WC predicts that B₂SbAs (Cm) has a hole effective mass (harmonic mean over directions) of 0.278 m_e.